DFT results

| Crystal | System | Method | Remark | Minimum H(molecule)–C(inhibitor) distance [Å] | h(Hf) of the precursor above the uppermost heavy atom of the unperturbed layer [Å] | net Bader charge on the adsorbed molecule [e] |
|---|---|---|---|---|---|---|
| pristine Co(0001) | tetrakis(dimethylamido)hafnium adsorbed on a full inhibitor layer of butanal (bound by butanal → C4H7O* + ½ H2; 6.1 per nm²), less one molecule per cell,, 1.47 nm² cell | r2SCAN+rVV10 | the reference layer relaxed to a lower form | 2.75 | 3.6 | 0.01 |